the gas-phase dissociative electron attachment e⁻ + RuH(CO)4 → RuH(CO)3⁻ + CO
functional: r²SCAN-D4//ωB97X-D3(BJ)
remark: not checked against measurements
minimum energy thermochemically required for the reaction at 0 K: -0.75 eV

the reaction SiHCl3* → SiHCl2* + Cl* on Ni/Si-terminated NiSi(111) precovered with 2.6 Si per nm², 1.16 nm² cell
functional: rev-vdW-DF2
remark: not checked against measurements
ΔE of reaction with adsorbates at infinite separation: -0.75 eV

ZnO, silver dopant on a zinc site next to a sulfur dopant on an oxygen site, charge state +3
functional: r2SCAN meta-GGA
remark: such values missed their lab check, which had only other elements
Zn 2p BE shift vs. defect-free bulk in the initial-state approximation (single atom 3.5 Å from the defect centre, higher-valued of 2 environments at this distance): 1.00 eV
Zn 2p initial-state CLS (binding-energy scale, perfect-crystal reference) of one atom at a distance of 3.7 Å from the defect centre: 1.60 eV
Zn 2p initial-state CLS (binding-energy scale, perfect-crystal reference) of one atom at a distance of 4.0 Å from the defect centre: 1.47 eV

C [Fd-3m], γ-line for a rigid shift of 1/2[1-10] on the (111) plane, shuffle-set slip, in-plane biaxial strain of +2% (positive = tensile)
functional: HSE06 on r²SCAN geometries
remark: not checked against measurements
γus (normal relaxation only): 9798 mJ/m²

surface decomposition of Co(CO)* to Co* + CO* on the mixed Co/Si termination of CoSi2(110)
functional: RPBE//rev-vdW-DF2
remark: this method puts whole depositions too far uphill
ΔE of reaction with adsorbates at infinite separation: -0.23 eV

reaction Rh(Cp)* + H* → Rh* + CpH* on Si-terminated MnP-type RhSi(011) (axes b < a < c)
functional: optB88-vdW//rev-vdW-DF2
remark: this method puts whole depositions too far uphill
ΔE of reaction with adsorbates at infinite separation: 0.74 eV

gaseous Pt(CO)2(CNMe), name: dicarbonyl(methyl isocyanide)platinum
functional: ωB97M-V without VV10//ωB97X-D3(BJ)
permanent dipole moment (PDM): 6.14 D

m-HfO2, silicon dopant on an oxygen site, at the 4e position, surrounded by 3 hafnium and 1 oxygen atoms averaging 2.19 Å away
functional: G0W0 from r²SCAN + r²SCAN relaxation energies
remark: the host's gap may be too narrow; not converged with the cell's size; not checked against measurements
(0/+2) thermodynamic transition level above the valence band edge: 4.45 eV

amorphous SiO2 bearing 4.1 Si-CH3 per nm², with adsorbed Mo(C6H6)2, associative (non-dissociative) adsorption at 0.69 nm⁻²
functional: HSE06-D3//r²SCAN+rVV10
remark: not checked against measurements; one small patch, and a learned potential made the glass
electronic adsorption energy ΔE_ads, exothermic negative: -0.64 eV

bare Mo(110) slab, reaction [C4H9S]* + HfCl4 → Cl* + [C4H9S]HfCl3* at a full inhibitor layer of butanethiol (bound by BuSH → C4H9S* + ½ H2; 5.9 per nm²), less one molecule per cell,, supercell area 1.54 nm², p_gas = 10 Pa
functional: transition-state theory on optB88-vdW//r²SCAN+rVV10
remark: not checked against measurements; from a constrained structure, not a true saddle; the top may be a constrained point on the way into the layer; with estimated vibrations
Arrhenius parameter Ea for the rate constant from the adsorbed state at 250 °C: 1.83 eV
base-10 logarithm of the unimolecular rate constant from the adsorbed state in s⁻¹ at 250 °C: -4.8
log10 of the backward rate constant (s⁻¹) at 250 °C: -7.4
base-10 logarithm of the reactive sticking coefficient, 250 °C: -16.6

non-crystalline In–Ga–Zn oxide with [In]:[Ga]:[Zn] = 2:1:1, O atom (neighbours Zn at 1.92 Å (which has 4 O), In at 2.12 Å (5 O), In at 2.14 Å (6 O), In at 2.56 Å (6 O)), defect-free quenched configuration #2, spectral broadening 1 eV, measured ZnO peak used as the energy calibration standard
functional: r²SCAN with half a core hole
remark: not checked against measurements; a learned potential made the glass
X-ray absorption cross-section σ at O K-edge peak 1 of 3: 0.86 Mb
O K-edge XANES peak height (absolute cross section, 2nd of 3 peaks): 0.89 Mb
oxygen K-edge X-ray absorption cross section at peak 3 of 3: 0.90 Mb

F + Co system (two neutral atoms in free space), collision: head-on, energy: CM frame, electronic state: lowest found
functional: scalar-relativistic r²SCAN
remark: not checked against measurements
minimum interatomic separation R_min in a collision at 300 eV: 0.567 angstrom
minimum interatomic separation R_min in a collision at 1000 eV: 0.3933 angstrom
minimum interatomic separation R_min in a collision at 3000 eV: 0.2486 angstrom

InGaZnO4 [P2/m], Sn on Ga's site next to a vacancy of O, with its cations ordered, on the O site with 2 Ga + 2 Zn neighbours at a mean 1.99 Å, net spin 1 μB at charge +2 and 0 μB at charge +1
functional: HISS
remark: one charge is never the lowest (negative U); the pair isn't bound at some charges; such values missed their lab check
Eem for electron capture at q = +2 (vertical, if radiative): 1.20 eV
E_opt (vertical), electron photoionization to the conduction band from charge +1: 3.57 eV
vertical luminescence energy for valence-band hole capture, initial defect charge +1: 0.47 eV
vertical photoionization energy for hole emission from charge state +2: 2.84 eV

fluorinated monoclinic HfO2(-111), with 18.3 F per nm², reaction Hf* + 4 F* + 2 CH3OH(g) → Hf vacancy + HfF2(OCH3)2(g) + 2 HF(g) at a top Hf atom (originally bonded to already come out onto the surface, 6.3 Å from its site, and has 6 F), in a rebuilt form of the surface, 1.31 nm² cell
functional: rev-vdW-DF2//r²SCAN+rVV10
remark: r2SCAN+rVV10 missed its lab check on which materials etch; the surface has many rebuilt forms, and lower ones may exist; the surface is metastable, as it has a lower form
energy change of the overall reaction per etched atom: 3.00 eV

unmodified tungsten (110), ordered monolayer of the carboxylic acid C19H38O2 (R-COOH → RCOO* + ½ H2, R = octadecyl), 3.54 molecules per square nanometre, with 1 in the computational cell
functional: r²SCAN+rVV10 on rev-vdW-DF2 geometries
remark: not checked against measurements; a carboxylate has bent over, and binds through its carbon too
reaction energy per molecule relative to the uncoated surface and gas-phase molecules (negative = favorable): -3.93 eV

[Co(C2O4)2(H2O)2]2- in aqueous media, octahedral, quartet, ligand bound by 4 carboxyl O; ligand, in any protonation state: oxalate
functional: B3LYP-D4/C-PCM with 12 explicit outer waters
mean Co–O_carboxyl distance: 2.106 angstrom
mean Co–O(aqua) distance: 2.133 angstrom
number of solute–outer water hydrogen bonds with the solute as donor: 4
hydrogen-bond number NHB (donor: outer waters, acceptor: solute): 10

CO adsorbed on Ni-terminated δ-Ni2Si(100) (axes b < a < c)
functional: detailed balance with unit sticking on optB88-vdW//rev-vdW-DF2
remark: the same calculation in rev-vdW-DF2 missed its lab check on binding energies
log10 of the thermal desorption rate constant k_des in s⁻¹ at 200 °C: -2.7
log10 of the thermal desorption rate constant k_des in s⁻¹ at 300 °C: 0.4
log10 of the thermal desorption rate constant k_des in s⁻¹ at 400 °C: 2.6

non-crystalline In–Ga–Zn oxide with [In]:[Ga]:[Zn] = 3:2:1, Ga atom (bonded to 4 O at 1.78 to 1.90 Å), defect-free, melt-quenched sample 2
functional: r²SCAN with semicore states
remark: such values missed their lab check; a learned potential made the glass
⁷¹Ga C_Q: -24.6 MHz

wurtzite-type CoO(0001) surface with a bridging OH coverage of 5.7 nm⁻² (model of the native oxide of Co), butylphosphonic acid adsorbed, lateral cell area: 1.40 nm²
functional: HSE06-D3(BJ)//r²SCAN+rVV10
remark: not checked against measurements
molecular adsorption energy (negative if bound): -2.17 eV

Zr5Pb3 [P63/mcm], r2SCAN structure
functional: HSE06 + Boltzmann transport with a constant mean free path
remark: the same calculation in r2SCAN missed its lab check; a component's sign depends on the scattering that is assumed
ordinary RH at 295 K (H ∥ a, low-field limit, negative if electron-like): -1.31 ×10⁻¹⁰ m³/C
low-field ordinary Hall coeff. (295 K, B ∥ c, n-type negative): 9.41 ×10⁻¹⁰ m³/C
orientation-averaged normal Hall coefficient at 295 K (low field, negative for n-type conduction): 2.26 ×10⁻¹⁰ m³/C

Zr2Ni2Sn [P4_2/mnm], r²SCAN geometry
functional: r2SCAN meta-GGA
Fermi velocity averaged over the Fermi surface: 2.96 ×10⁵ m/s

non-crystalline In–Ga–Zn oxide with [In]:[Ga]:[Zn] = 3:1:2, In atom (neighbours O at 2.05, 2.09, 2.12, 2.32, 2.38 and 2.48 Å; nearest metal Zn at 3.13 Å; 4.02 Å from the defect) at an O vacancy (charge +1; the missing O was bonded to 1 In, 1 Ga and 2 Zn; nearest metals Ga at 1.8 Å, In at 2.0 Å, Zn at 2.6 Å, Zn at 2.8 Å and Zn at 2.9 Å)
functional: LAK on r²SCAN geometries
remark: not checked against measurements; a learned potential made the glass; the structure isn't a minimum in HSE06; the isotropic part lacks core polarization; this form is never the stable one in HSE06
¹¹⁵In isotropic hyperfine coupling constant: 66.5 MHz
¹¹⁵In hyperfine coupling tensor principal component (smallest in magnitude): 61.4 MHz
second-strongest principal hyperfine coupling to the indium-115 nucleus: 62.8 MHz
strongest principal hyperfine coupling to the indium-115 nucleus: 75.3 MHz

O on S's site beside O on S's site in the same plane in free-standing monolayer 2H-MoS2
functional: r²SCAN+rVV10
stable charge state at midgap Fermi level: 0.00 e

Rh [Fm-3m], substitutional W on the Rh site at the 1/2⟨110⟩ 60° dislocation, dislocation with b = 1/2⟨110⟩ lying along ⟨110⟩ in the (111) slip plane, defect–image distance 8.0 Å along the line
functional: DFT (PBEsol)
nearest-neighbor distance of W at the dislocation core: 2.61 angstrom
Löwdin atomic charge of W at the dislocation core: 0.31 e
distance r from the core center, most stable site: 3.6 angstrom
percentage excess in Voronoi volume at its preferred site in the pristine core: 4.0 %